Relaxed structures from a DFT study of interstitial Cr in MgZn7Se8 (F-43m)

They can include metastable forms and reference structures, such as a clean host or a free molecule. Learned potentials proposed many of the starting structures, and made any amorphous part.

A periodic cell (CrMg4Se32Zn28, charge +4, atomic moments summing to 1.9 μB), relaxed in r2SCAN:
65
Lattice="0 11.4043 0 -11.4043 0 0 0 0 11.4043" pbc="T T T"
Zn -5.71 0.015 0.021
Mg -0.001 0.007 0.029
Zn -0.013 5.718 0.02
Se -4.255 1.427 1.403
Se -1.415 4.261 1.399
Se -10.001 7.168 1.403
Se -7.163 10.012 1.401
Se -9.938 1.488 1.482
Se -7.09 4.338 1.537
Se -1.48 9.94 1.482
Se -4.357 7.067 1.572
Zn -2.877 0.002 2.846
Zn -0.008 2.876 2.849
Zn -0.027 8.538 2.85
Zn -8.548 0.023 2.852
Zn -5.703 2.643 2.862
Zn -8.785 5.727 2.865
Cr -5.732 5.69 2.914
Zn -2.648 5.691 2.861
Zn -5.733 8.78 2.861
Se -1.415 1.416 4.238
Se -4.342 4.345 4.245
Se -7.077 7.085 4.242
Se -10.01 10.009 4.231
Se -7.196 1.462 4.273
Se -9.962 4.223 4.267
Se -1.463 7.192 4.269
Se -4.224 9.964 4.262
Mg -5.704 0.013 5.69
Zn -0.017 0.003 5.725
Zn -8.59 2.835 5.738
Mg -0.003 5.714 5.689
Zn -2.844 8.583 5.733
Zn -2.588 2.591 5.955
Zn -5.726 5.71 5.968
Zn -8.838 8.839 5.952
Se -9.998 1.427 7.142
Se -1.433 9.993 7.139
Se -4.262 1.447 7.176
Se -7.174 4.253 7.169
Se -1.441 4.271 7.171
Se -9.974 7.159 7.173
Se -4.262 7.171 7.16
Se -7.154 9.981 7.169
Zn -2.873 5.694 8.546
Zn -8.581 0.011 8.571
Zn -2.845 0.004 8.576
Zn -0.013 2.839 8.575
Zn -5.686 2.87 8.553
Zn -8.563 5.733 8.559
Zn -5.734 8.564 8.556
Zn -0.019 8.576 8.566
Se -4.204 4.213 9.923
Se -7.207 7.212 9.924
Se -9.967 9.964 9.945
Se -7.098 1.432 9.965
Se -1.448 1.448 9.952
Se -9.998 4.324 9.968
Se -1.428 7.1 9.962
Se -4.319 9.997 9.972
Zn -8.788 2.638 11.149
Zn -2.613 8.803 11.135
Mg -5.702 5.715 11.172
Zn -2.826 2.829 11.377
Zn -8.587 8.589 11.382

A periodic cell (CrMg4Se32Zn28, charge +2, atomic moments summing to 3.4 μB), relaxed in r2SCAN:
65
Lattice="0 11.4043 0 -11.4043 0 0 0 0 11.4043" pbc="T T T"
Zn -2.859 8.585 0.004
Se -10.059 7.222 1.347
Se -4.204 1.362 1.353
Se -7.161 4.264 1.383
Se -4.246 7.174 1.448
Se -9.947 1.471 1.452
Se -1.427 4.288 1.481
Se -7.131 9.99 1.484
Se -1.463 9.965 1.46
Zn -5.596 2.752 2.62
Zn -8.666 5.835 2.618
Zn -8.597 0.021 2.844
Zn -11.395 2.818 2.844
Zn -2.882 5.742 2.845
Zn -5.677 8.532 2.848
Zn -0.046 8.591 2.874
Zn -2.832 11.379 2.88
Se -7.17 1.598 4.242
Se -9.825 4.26 4.238
Se -1.471 7.158 4.25
Se -4.268 9.952 4.248
Se -1.436 1.453 4.287
Cr -7.138 4.284 4.254
Se -4.407 4.286 4.28
Se -7.142 7.024 4.283
Se -9.973 9.987 4.284
Mg -5.697 0.042 5.696
Zn -2.881 2.826 5.739
Mg -11.379 5.73 5.698
Zn -8.603 8.547 5.742
Zn -2.832 8.594 5.69
Zn -0.042 11.379 5.694
Zn -5.622 5.809 5.949
Zn -8.663 2.771 5.958
Se -1.465 4.26 7.115
Se -7.167 9.961 7.115
Se -1.443 9.996 7.144
Se -10.062 1.364 7.207
Se -4.256 1.46 7.182
Se -7.134 4.282 7.222
Se -9.965 7.171 7.19
Se -4.212 7.211 7.201
Zn -2.866 0.005 8.583
Zn -5.667 2.814 8.626
Zn -0.059 2.882 8.572
Zn -8.601 5.748 8.621
Zn -2.811 5.695 8.573
Zn -5.732 8.608 8.567
Zn -0.028 8.572 8.575
Zn -8.541 11.368 8.574
Se -1.468 1.472 9.949
Se -4.215 4.251 9.949
Se -7.171 7.205 9.945
Se -9.954 9.956 9.947
Se -7.138 1.412 9.99
Se -10.012 4.285 9.984
Se -1.441 7.146 9.992
Se -4.292 9.989 9.986
Mg -5.671 5.752 11.346
Mg -0.01 0.01 11.397
Zn -8.596 2.831 11.358
Zn -2.811 2.881 11.4
Zn -0.054 5.692 11.392
Zn -8.534 8.615 11.394
Zn -5.733 11.367 11.4

A periodic cell (CrMg4Se32Zn28, atomic moments summing to 3.3 μB), relaxed in r2SCAN with forces of up to 0.19 eV/Å left:
65
Lattice="0 11.4043 0 -11.4043 0 0 0 0 11.4043" pbc="T T T"
Zn -2.837 2.854 0.003
Se -4.443 7.386 1.26
Se -4.282 1.436 1.416
Se -9.937 1.474 1.425
Se -1.317 4.223 1.361
Se -9.974 7.142 1.408
Se -7.197 10.042 1.381
Se -7.126 4.265 1.467
Se -1.44 9.96 1.468
Zn -2.865 0.007 2.84
Zn -11.367 2.839 2.838
Zn -2.755 5.602 2.782
Zn -8.579 5.722 2.846
Zn -5.771 8.687 2.813
Zn -8.614 11.399 2.824
Zn -5.744 2.751 2.891
Zn -11.396 8.542 2.863
Cr -5.168 5.709 2.993
Se -7.246 1.406 4.246
Se -9.933 4.245 4.237
Se -1.442 7.16 4.217
Se -4.249 9.959 4.237
Se -1.395 1.411 4.261
Se -7.128 7.151 4.285
Se -9.981 9.976 4.272
Se -4.488 3.966 4.607
Mg -5.697 0.032 5.691
Zn -8.584 2.831 5.714
Mg 0.001 5.719 5.673
Zn -2.857 8.519 5.664
Zn -8.583 8.6 5.747
Zn -0.007 11.371 5.707
Zn -2.729 2.749 5.811
Zn -5.759 5.666 5.834
Se -10.004 1.413 7.13
Se -4.287 7.139 7.132
Se -9.976 7.184 7.146
Se -1.452 9.963 7.107
Se -4.228 1.423 7.199
Se -7.215 4.262 7.185
Se -1.415 4.257 7.182
Se -7.154 9.976 7.155
Zn -8.559 0.014 8.55
Zn -5.688 2.863 8.53
Zn -8.611 5.733 8.545
Zn -2.857 5.705 8.543
Zn -5.703 8.583 8.55
Zn -0.03 8.566 8.539
Zn -11.391 2.838 8.584
Zn -2.853 11.369 8.562
Se -1.473 1.45 9.932
Se -4.231 4.241 9.934
Se -7.215 7.201 9.884
Se -9.966 9.96 9.918
Se -7.111 1.44 9.956
Se -9.955 4.276 9.972
Se -1.422 7.125 9.972
Se -4.28 9.993 9.975
Mg -5.743 5.735 11.285
Zn -5.704 0.013 11.391
Mg -0.004 0.015 11.39
Zn -8.536 2.842 11.375
Zn -11.369 5.701 11.377
Zn -8.578 8.571 11.377
Zn -2.791 8.613 11.361

A periodic cell (CrMg4Se32Zn28, charge +1, atomic moments summing to 4.1 μB), relaxed in r2SCAN with forces of up to 0.13 eV/Å left:
65
Lattice="0 11.4043 0 -11.4043 0 0 0 0 11.4043" pbc="T T T"
Zn -8.575 2.851 0.009
Mg -5.692 5.727 0.001
Zn -2.862 8.579 0.011
Se -4.243 1.392 1.385
Se -1.427 4.288 1.42
Se -10.054 7.21 1.355
Se -7.135 9.993 1.431
Se -9.952 1.468 1.46
Se -7.172 4.27 1.472
Se -4.234 7.173 1.462
Se -1.466 9.969 1.457
Zn -8.697 5.863 2.736
Zn -8.579 0.004 2.842
Zn -5.59 2.78 2.779
Zn -0.032 2.83 2.829
Zn -2.83 5.73 2.84
Zn -5.684 8.574 2.833
Zn -0.034 8.599 2.868
Zn -2.842 11.393 2.873
Se -9.975 4.242 4.245
Se -1.458 7.18 4.245
Se -4.253 9.958 4.244
Se -1.428 1.429 4.282
Se -7.177 1.477 4.256
Cr -7.266 4.281 4.279
Se -4.249 4.287 4.28
Se -7.128 7.146 4.276
Se -9.977 9.987 4.28
Mg -5.692 0.013 5.714
Zn -2.825 2.848 5.731
Mg -0.01 5.732 5.719
Zn -8.571 8.571 5.731
Zn -2.846 8.582 5.688
Zn -0.038 11.371 5.694
Zn -5.594 5.788 5.794
Zn -8.684 2.733 5.871
Se -7.126 4.281 7.146
Se -1.447 9.986 7.139
Se -10.06 1.361 7.206
Se -4.235 1.471 7.164
Se -1.455 4.261 7.173
Se -9.952 7.18 7.176
Se -4.234 7.182 7.173
Se -7.159 9.96 7.16
Zn -2.862 0.013 8.568
Zn -5.679 2.832 8.577
Zn -0.035 2.876 8.595
Zn -8.573 5.731 8.572
Zn -2.842 5.698 8.583
Zn -5.719 8.582 8.573
Zn -0.02 8.567 8.564
Zn -8.54 11.38 8.586
Se -7.161 7.172 9.947
Se -9.955 9.951 9.946
Se -7.139 1.441 9.985
Se -1.47 1.467 9.957
Se -9.977 4.287 9.984
Se -4.25 4.253 9.951
Se -1.444 7.151 9.982
Se -4.282 9.991 9.979
Mg -0.002 0.011 11.402
Zn -2.845 2.874 11.392
Zn -0.037 5.699 11.37
Zn -8.538 8.588 11.38
Zn -5.728 11.392 11.383

A periodic cell (CrMg4Se32Zn28, charge +3, atomic moments summing to 2.7 μB), relaxed in r2SCAN:
65
Lattice="0 11.4043 0 -11.4043 0 0 0 0 11.4043" pbc="T T T"
Zn -2.82 2.788 0.041
Zn -11.389 5.673 0.047
Mg -5.723 5.698 0.005
Zn -8.585 8.544 0.034
Mg -11.403 11.373 0.027
Zn -5.701 11.356 0.048
Zn -8.601 2.864 0.054
Zn -2.883 8.572 0.053
Se -4.299 1.437 1.445
Se -1.459 4.27 1.44
Se -9.993 7.112 1.44
Se -7.146 9.968 1.435
Se -9.952 1.444 1.47
Se -7.152 4.233 1.477
Se -4.254 7.129 1.474
Se -1.466 9.923 1.474
Zn -11.375 2.857 2.823
Zn -8.599 5.672 2.834
Zn -5.693 8.581 2.824
Zn -2.885 11.342 2.823
Zn -5.782 2.788 2.87
Zn -2.829 5.735 2.871
Zn -0.004 8.537 2.859
Zn -8.588 11.369 2.855
Se -1.343 1.32 4.188
Se -7.218 7.206 4.196
Se -7.189 1.417 4.257
Se -9.956 4.232 4.272
Se -1.455 7.148 4.256
Se -4.255 9.932 4.275
Se -9.993 9.957 4.286
Se -4.289 4.26 4.403
Zn -2.693 2.665 5.509
Zn -5.887 5.853 5.543
Zn -8.585 2.788 5.665
Mg -0.025 5.694 5.706
Zn -2.828 8.536 5.668
Zn -8.598 8.567 5.733
Zn -11.381 11.348 5.731
Mg -5.722 11.403 5.708
Se -9.998 1.434 7.141
Cr -4.273 4.245 7.149
Se -7.033 4.27 7.13
Se -4.291 7.002 7.136
Se -1.462 9.966 7.133
Se -4.248 1.577 7.178
Se -1.61 4.229 7.178
Se -9.957 7.129 7.17
Se -7.154 9.929 7.17
Zn -11.374 8.584 8.541
Zn -8.599 11.352 8.544
Zn -0.014 2.789 8.612
Zn -8.584 5.736 8.612
Zn -5.786 8.535 8.613
Zn -2.828 11.364 8.612
Zn -5.935 2.679 8.732
Zn -2.719 5.9 8.743
Se -4.251 4.223 9.831
Se -1.472 1.431 9.969
Se -10.001 4.262 9.967
Se -7.189 7.144 9.984
Se -9.95 9.932 9.959
Se -4.302 9.957 9.966
Se -7.24 1.322 10.085
Se -1.344 7.216 10.071

A periodic cell (CrMg4Se32Zn28, charge +3, atomic moments summing to 2.6 μB), relaxed in r2SCAN with forces of up to 0.13 eV/Å left:
65
Lattice="0 11.4043 0 -11.4043 0 0 0 0 11.4043" pbc="T T T"
Mg -0.034 0.001 0.02
Zn -2.882 2.874 0.001
Mg -5.702 5.74 0.014
Zn -2.876 8.568 0.028
Zn -8.573 2.869 0.204
Zn -0.214 5.884 0.189
Zn -5.545 11.22 0.195
Se -4.291 1.46 1.433
Se -1.467 4.273 1.446
Se -9.984 7.149 1.428
Se -7.175 9.977 1.442
Se -9.995 1.458 1.486
Se -7.156 4.293 1.485
Se -4.263 7.192 1.473
Se -1.484 9.958 1.469
Zn -8.577 0.025 2.853
Zn -5.722 2.878 2.859
Zn -0.028 2.872 2.862
Zn -8.574 5.727 2.865
Zn -2.884 5.738 2.862
Zn -5.719 8.566 2.874
Zn -0.033 8.573 2.852
Zn -2.879 11.399 2.856
Se -7.157 1.459 4.221
Se -9.983 4.282 4.224
Se -1.478 7.187 4.232
Se -4.257 9.957 4.24
Se -1.456 1.456 4.272
Se -4.284 4.281 4.268
Se -7.163 7.152 4.277
Se -9.982 9.996 4.265
Zn -8.587 2.852 5.529
Zn -0.217 11.222 5.525
Zn -5.602 5.832 5.586
Mg -5.699 0.01 5.685
Zn -2.877 2.876 5.705
Mg -0.03 5.739 5.685
Zn -8.579 8.569 5.694
Zn -2.882 8.556 5.682
Se -4.246 1.468 7.145
Se -7.13 4.309 7.109
Se -1.497 4.288 7.14
Se -9.985 7.206 7.141
Se -4.291 7.157 7.14
Se -7.157 9.943 7.126
Se -1.472 9.98 7.147
Se -9.974 1.468 7.165
Cr -8.554 2.88 8.534
Zn -2.88 5.727 8.545
Zn -5.725 8.572 8.546
Zn -8.588 11.212 8.539
Zn -2.879 0.025 8.553
Zn -5.564 2.85 8.583
Zn -0.215 2.873 8.568
Zn -8.582 5.892 8.556
Zn -0.035 8.566 8.553
Se -7.196 1.463 9.958
Se -1.504 1.453 9.977
Se -9.962 4.255 9.95
Se -4.243 4.286 9.96
Se -7.157 7.2 9.959
Se -1.456 7.151 9.966
Se -9.998 9.936 9.967
Se -4.284 9.987 9.96
Zn -8.58 8.563 11.396

A periodic cell (CrMg4Se32Zn28, charge +1, atomic moments summing to 4 μB), relaxed in r2SCAN:
65
Lattice="0 11.4043 0 -11.4043 0 0 0 0 11.4043" pbc="T T T"
Zn -8.56 2.832 0.032
Zn -2.869 2.827 0.027
Mg -5.713 5.682 0.019
Zn -8.563 8.53 0.029
Mg -11.4 11.4 0.021
Zn -5.806 0.075 0.11
Zn -11.328 5.598 0.108
Zn -2.867 8.531 0.103
Se -9.947 1.446 1.484
Se -4.283 1.415 1.46
Se -7.167 4.227 1.476
Se -1.439 4.247 1.453
Se -9.977 7.115 1.458
Se -4.263 7.13 1.496
Se -1.455 9.942 1.482
Se -7.143 9.956 1.457
Zn -5.725 2.833 2.873
Zn -0.002 2.828 2.876
Zn -8.562 5.671 2.872
Zn -2.865 5.674 2.877
Zn -5.712 8.53 2.879
Zn -0.017 8.534 2.871
Zn -8.567 11.388 2.876
Zn -2.859 11.382 2.874
Se -1.462 7.133 4.249
Se -7.176 1.446 4.258
Se -1.435 1.418 4.286
Se -9.945 4.218 4.26
Se -4.282 4.246 4.289
Se -7.152 7.118 4.284
Se -4.257 9.934 4.253
Se -9.977 9.952 4.284
Zn -11.315 0.074 5.636
Zn -5.809 5.593 5.628
Zn -8.564 2.827 5.723
Zn -2.86 2.828 5.723
Mg -11.396 5.686 5.705
Zn -8.564 8.535 5.728
Zn -2.861 8.528 5.654
Mg -5.712 11.4 5.709
Se -4.337 7.048 7.097
Se -1.374 10.023 7.089
Se -9.969 1.417 7.16
Se -4.258 1.453 7.174
Se -7.144 4.246 7.154
Se -1.442 4.213 7.156
Se -9.942 7.136 7.176
Se -7.17 9.939 7.167
Zn -2.862 0.053 8.581
Zn -5.708 2.829 8.581
Zn -0.007 2.828 8.577
Zn -2.845 5.598 8.564
Zn -8.567 5.675 8.577
Zn -11.344 8.535 8.578
Zn -5.789 8.529 8.578
Cr -2.864 8.544 8.553
Zn -8.557 11.378 8.577
Se -7.147 1.421 9.992
Se -1.46 1.456 9.975
Se -9.978 4.247 9.996
Se -4.255 4.216 9.973
Se -7.186 7.132 9.974
Se -1.388 7.066 10.049
Se -9.939 9.934 9.976
Se -4.336 10.01 10.053

A periodic cell (CrMg4Se32Zn28, charge +1, atomic moments summing to 3.9 μB), relaxed in r2SCAN:
65
Lattice="0 11.4043 0 -11.4043 0 0 0 0 11.4043" pbc="T T T"
Zn -2.846 2.828 0.017
Zn -0.008 5.682 0.002
Zn -2.867 8.555 0.018
Zn -5.71 11.389 0
Se -4.295 1.425 1.421
Se -9.956 1.466 1.449
Se -7.164 4.241 1.42
Se -1.429 4.271 1.423
Se -9.999 7.136 1.413
Se -7.147 9.983 1.416
Se -4.249 7.163 1.466
Se -1.455 9.944 1.456
Zn -8.659 5.599 2.749
Zn -8.576 0.01 2.833
Zn -2.795 0.067 2.788
Zn -0.022 2.833 2.841
Zn -5.721 2.864 2.832
Zn -2.855 5.691 2.838
Zn -5.732 8.551 2.799
Zn -0.016 8.549 2.861
Se -7.185 1.485 4.211
Se -9.975 4.229 4.238
Se -7.207 7.067 4.221
Se -1.473 7.157 4.236
Se -4.221 9.993 4.219
Se -1.432 1.433 4.286
Se -4.273 4.266 4.256
Se -9.989 9.99 4.259
Mg -5.699 0.119 5.692
Zn -8.566 2.854 5.691
Zn -2.852 2.869 5.708
Zn -5.721 5.613 5.685
Mg -11.4 5.72 5.694
Cr -5.7 8.496 5.712
Zn -2.798 8.548 5.725
Zn -8.623 8.58 5.715
Zn -0.013 11.393 5.694
Se -9.989 1.428 7.107
Se -7.143 4.263 7.133
Se -1.421 9.986 7.14
Se -4.219 1.485 7.181
Se -1.428 4.236 7.154
Se -4.215 7.04 7.187
Se -9.944 7.162 7.171
Se -7.182 10.011 7.188
Zn -2.84 0.009 8.566
Zn -8.64 0.08 8.63
Zn -11.4 2.832 8.56
Zn -5.7 2.857 8.558
Zn -8.57 5.683 8.56
Zn -0.014 8.537 8.557
Zn -5.681 8.553 8.607
Zn -2.745 5.59 8.661
Se -7.168 7.162 9.927
Se -9.953 9.93 9.944
Se -7.117 1.429 9.98
Se -1.454 1.462 9.951
Se -4.244 4.225 9.971
Se -9.987 4.269 9.977
Se -1.423 7.136 10.004
Se -4.264 9.989 9.981
Mg -11.403 -0.001 11.399
Zn -8.569 2.837 11.39
Mg -5.701 5.721 11.394
Zn -8.554 8.54 11.398

A periodic cell (CrMg4Se32Zn28, atomic moments summing to 3.3 μB), relaxed in r2SCAN with forces of up to 0.16 eV/Å left:
65
Lattice="0 11.4043 0 -11.4043 0 0 0 0 11.4043" pbc="T T T"
Zn -8.574 2.917 0.042
Zn -11.389 5.675 -0.001
Zn -8.545 8.529 0.004
Zn -2.725 8.502 0.086
Zn -5.745 11.382 0.148
Se -4.254 1.445 1.43
Se -9.954 1.484 1.437
Se -1.431 4.261 1.39
Se -9.975 7.116 1.422
Se -7.129 4.274 1.455
Se -4.21 7.155 1.481
Se -7.194 9.965 1.487
Se -1.392 9.976 1.47
Zn -8.595 0.031 2.844
Zn -2.82 0.014 2.844
Zn -0.004 2.875 2.826
Zn -2.831 5.683 2.827
Zn -5.672 8.568 2.842
Zn -5.674 2.88 2.855
Zn -8.526 5.725 2.852
Zn -11.374 8.546 2.863
Se -7.191 1.494 4.18
Se -9.937 4.26 4.211
Se -1.445 7.148 4.213
Se -4.202 9.952 4.228
Se -1.395 1.444 4.269
Se -4.247 4.309 4.257
Se -7.092 7.149 4.271
Se -9.947 9.984 4.263
Mg -5.709 0.037 5.594
Zn -11.356 0.007 5.669
Zn -8.549 2.872 5.671
Zn -2.756 2.938 5.658
Mg -11.378 5.723 5.677
Zn -5.67 5.719 5.694
Zn -2.818 8.539 5.686
Zn -8.521 8.569 5.681
Se -4.45 1.746 6.935
Se -1.274 9.892 7.039
Se -9.951 1.441 7.101
Se -7.184 4.357 7.079
Se -4.255 7.145 7.128
Se -9.91 7.176 7.119
Se -1.403 4.271 7.167
Se -7.108 9.983 7.17
Zn -2.726 11.276 8.404
Zn -5.758 3.024 8.523
Zn -8.598 5.705 8.528
Zn -2.823 5.718 8.54
Zn -11.331 8.525 8.545
Zn -8.558 0.03 8.552
Zn -11.374 2.834 8.559
Zn -5.732 8.478 8.585
Cr -5.098 0.139 8.731
Se -1.43 1.444 9.889
Se -4.22 4.275 9.938
Se -7.216 7.107 9.941
Se -9.907 9.947 9.939
Se -7.114 1.463 9.991
Se -9.967 4.28 9.966
Se -1.378 7.131 9.972
Se -4.479 9.712 10.283
Zn -2.828 2.814 11.343
Mg -11.383 0.029 11.361
Mg -5.675 5.74 11.397

A periodic cell (CrMg4Se32Zn28, atomic moments summing to 3.3 μB), relaxed in r2SCAN with forces of up to 0.20 eV/Å left:
65
Lattice="0 11.4043 0 -11.4043 0 0 0 0 11.4043" pbc="T T T"
Mg -0.017 0.038 0.005
Zn -5.811 0.08 0.044
Zn -8.569 2.886 0.003
Zn -8.678 8.583 0.029
Zn -2.815 8.599 0.098
Se -4.301 1.452 1.429
Se -1.458 4.278 1.404
Se -10.035 7.113 1.426
Se -4.264 7.178 1.44
Se -7.179 9.986 1.408
Se -9.942 1.478 1.462
Se -7.15 4.244 1.453
Se -1.407 9.978 1.507
Zn -2.879 0.013 2.83
Zn -0.022 2.862 2.833
Zn -8.576 5.694 2.817
Zn -2.887 5.7 2.825
Zn -5.732 8.561 2.825
Zn -8.562 0.025 2.862
Zn -5.728 2.826 2.854
Zn -11.368 8.579 2.855
Se -1.447 1.428 4.25
Se -9.943 4.227 4.219
Se -4.299 4.257 4.231
Se -7.172 7.147 4.242
Se -1.42 7.147 4.15
Se -4.27 9.953 4.209
Se -7.137 1.415 4.264
Se -9.977 9.997 4.282
Zn -2.825 8.529 5.548
Zn -5.8 5.645 5.6
Zn -0.003 0.026 5.663
Zn -8.557 2.817 5.668
Zn -2.882 2.844 5.667
Mg -0.026 5.685 5.651
Zn -8.574 8.576 5.715
Mg -5.729 11.316 5.765
Se -4.089 6.885 6.848
Se -9.976 1.407 7.099
Se -4.272 1.467 7.133
Se -1.415 4.172 7.111
Se -7.164 4.268 7.1
Se -9.993 7.154 7.119
Se -1.468 9.984 7.103
Se -7.196 9.876 7.223
Cr -3.505 8.654 8.445
Zn -11.373 2.829 8.519
Zn -5.725 2.85 8.534
Zn -8.652 5.643 8.496
Zn -2.81 5.597 8.495
Zn 0 8.56 8.52
Zn -8.576 11.378 8.524
Zn -2.826 0.135 8.563
Zn -5.888 8.368 8.734
Se -1.422 1.529 9.949
Se -4.265 4.252 9.912
Se -1.468 7.146 9.948
Se -10.004 9.967 9.932
Se -7.175 1.447 9.95
Se -10.023 4.259 9.97
Se -7.404 7.051 10.04
Se -4.093 10.246 10.209
Zn -2.892 2.858 11.39
Mg -5.723 5.73 11.365
Zn -0.031 5.69 11.392

A periodic cell (CrMg4Se32Zn28, charge +1, atomic moments summing to 4.1 μB), relaxed in r2SCAN:
65
Lattice="0 11.4043 0 -11.4043 0 0 0 0 11.4043" pbc="T T T"
Zn -8.587 2.85 0.036
Zn -2.854 2.816 0.036
Zn -11.402 5.671 0.037
Mg -5.721 5.697 0.016
Zn -8.575 8.528 0.025
Zn -2.881 8.559 0.038
Zn -5.708 11.367 0.037
Mg -0.012 11.39 0.012
Se -4.294 1.41 1.441
Se -1.446 4.267 1.442
Se -9.998 7.112 1.444
Se -7.151 9.965 1.437
Se -9.948 1.434 1.47
Se -7.172 4.23 1.47
Se -4.253 7.142 1.473
Se -1.469 9.93 1.472
Zn -11.386 2.852 2.827
Zn -8.589 5.669 2.844
Zn -5.699 8.565 2.835
Zn -2.88 11.365 2.843
Zn -5.741 2.815 2.855
Zn -2.86 5.697 2.87
Zn -0.023 8.532 2.869
Zn -8.574 11.376 2.875
Se -1.374 1.36 4.224
Se -7.193 7.176 4.228
Se -7.182 1.441 4.256
Se -9.959 4.227 4.255
Se -4.296 4.255 4.287
Se -1.475 7.145 4.257
Se -4.254 9.93 4.257
Se -9.998 9.957 4.29
Zn -2.748 2.716 5.595
Zn -5.838 5.8 5.603
Zn -8.589 2.813 5.701
Mg -0.004 5.699 5.704
Zn -2.86 8.536 5.702
Zn -8.589 8.559 5.735
Zn -11.4 11.365 5.733
Mg -5.722 11.386 5.705
Se -9.997 1.41 7.144
Se -7.158 4.268 7.135
Cr -4.278 4.263 7.128
Se -4.297 7.118 7.145
Se -1.446 9.961 7.135
Se -4.25 1.443 7.18
Se -1.467 4.227 7.173
Se -9.959 7.147 7.176
Se -7.172 9.933 7.174
Zn -11.387 8.574 8.549
Zn -0.009 2.817 8.587
Zn -8.588 5.702 8.591
Zn -5.74 8.549 8.589
Zn -8.587 11.368 8.554
Zn -2.853 11.367 8.589
Zn -5.839 2.736 8.666
Zn -2.753 5.807 8.679
Se -7.193 1.361 10.043
Se -1.48 1.444 9.96
Se -4.251 4.223 9.956
Se -9.997 4.26 9.994
Se -7.181 7.147 9.962
Se -1.378 7.177 10.039
Se -9.95 9.932 9.967
Se -4.294 9.963 9.995

A periodic cell (CrMg4Se32Zn28, charge +3, atomic moments summing to 2.6 μB), relaxed in r2SCAN:
65
Lattice="0 11.4043 0 -11.4043 0 0 0 0 11.4043" pbc="T T T"
Mg -11.39 0.007 0.026
Zn -8.558 2.829 0.034
Zn -2.857 2.825 0.024
Mg -5.722 5.673 0.03
Zn -8.571 8.531 0.023
Zn -5.904 0.172 0.222
Zn -11.223 5.487 0.217
Zn -2.86 8.532 0.213
Se -4.26 1.415 1.46
Se -9.944 1.452 1.48
Se -7.173 4.226 1.478
Se -1.45 4.242 1.461
Se -9.98 7.129 1.459
Se -4.271 7.118 1.504
Se -7.153 9.943 1.461
Se -1.437 9.954 1.491
Zn -8.576 -0.001 2.881
Zn -11.395 2.822 2.882
Zn -5.732 2.834 2.87
Zn -8.557 5.669 2.875
Zn -2.857 5.68 2.879
Zn -5.71 8.532 2.877
Zn -0.009 8.544 2.88
Zn -2.846 11.381 2.88
Se -1.446 7.128 4.239
Se -4.267 9.948 4.238
Se -1.442 1.418 4.286
Se -7.174 1.451 4.252
Se -9.944 4.224 4.251
Se -4.26 4.243 4.288
Se -7.144 7.133 4.295
Se -9.977 9.951 4.286
Zn -5.903 5.482 5.532
Zn -11.287 0.107 5.596
Zn -2.875 8.521 5.55
Mg -5.717 0.007 5.697
Zn -8.576 2.822 5.705
Zn -2.846 2.823 5.727
Mg -11.389 5.678 5.697
Zn -8.573 8.545 5.727
Se -1.41 9.983 7.123
Se -9.977 1.417 7.158
Se -4.266 1.464 7.16
Se -7.151 4.242 7.166
Se -1.437 4.213 7.154
Se -9.93 7.125 7.16
Se -4.255 7.139 7.184
Se -7.183 9.958 7.151
Cr -2.833 8.562 8.546
Zn -2.873 0.15 8.586
Zn -5.709 2.825 8.577
Zn -0.01 2.822 8.565
Zn -2.859 5.492 8.576
Zn -8.57 5.681 8.578
Zn -11.24 8.521 8.586
Zn -5.904 8.536 8.572
Zn -8.573 11.381 8.564
Se -7.145 1.409 9.975
Se -1.447 1.463 9.98
Se -9.981 4.245 9.978
Se -4.271 4.2 9.989
Se -7.195 7.122 9.987
Se -1.469 7.142 9.968
Se -9.931 9.948 9.983
Se -4.254 9.923 9.97

A periodic cell (CrMg4Se32Zn28, charge +3, atomic moments summing to 2.6 μB), relaxed in r2SCAN:
65
Lattice="0 11.4043 0 -11.4043 0 0 0 0 11.4043" pbc="T T T"
Mg -5.714 5.683 0.016
Zn -0.004 5.669 0.021
Zn -5.723 11.39 0.023
Se -4.304 1.437 1.415
Se -1.457 4.272 1.419
Se -9.962 7.093 1.413
Se -7.121 9.939 1.421
Se -9.968 1.436 1.455
Se -7.183 4.218 1.469
Se -4.255 7.147 1.5
Se -1.412 9.993 1.504
Zn -0.022 8.346 2.846
Zn -5.736 2.828 2.85
Zn -0.038 2.995 2.879
Zn -8.567 5.669 2.853
Zn -2.862 5.672 2.867
Zn -5.721 8.542 2.876
Cr -11.396 11.403 2.886
Zn -8.41 11.365 2.867
Zn -3.05 11.393 2.867
Se -1.414 1.37 4.277
Se -7.171 1.46 4.26
Se -9.928 4.226 4.263
Se -4.307 4.263 4.264
Se -7.131 7.093 4.266
Se -1.499 7.132 4.268
Se -4.259 9.9 4.279
Se -10.025 9.973 4.278
Zn -8.555 2.834 5.737
Zn -5.72 5.677 5.733
Mg -0.004 5.684 5.687
Zn -2.877 8.513 5.741
Mg -5.713 11.391 5.691
Zn -3.094 3.039 5.937
Zn -8.364 8.309 5.93
Zn -0.001 11.377 5.932
Se -7.14 4.259 7.141
Se -4.293 7.105 7.146
Se -9.961 1.428 7.18
Se -4.287 1.419 7.197
Se -1.454 4.249 7.173
Se -9.977 7.107 7.195
Se -7.149 9.942 7.173
Se -1.46 9.932 7.173
Zn -5.735 2.848 8.585
Zn -0.027 2.836 8.568
Zn -8.551 5.665 8.587
Zn -2.879 5.686 8.575
Zn -5.711 8.52 8.575
Zn -0.006 8.521 8.576
Zn -8.547 11.373 8.577
Zn -2.872 11.384 8.573
Se -1.511 1.476 9.924
Se -9.915 9.886 9.925
Se -7.133 1.392 9.99
Se -4.262 4.235 9.951
Se -10.01 4.259 9.982
Se -7.16 7.136 9.951
Se -1.416 7.101 9.995
Se -4.296 9.98 9.995
Mg -0.003 11.395 11.198
Zn -8.484 2.917 11.304
Zn -3.032 8.366 11.251
Zn -2.885 2.853 11.397
Zn -8.537 8.514 11.4
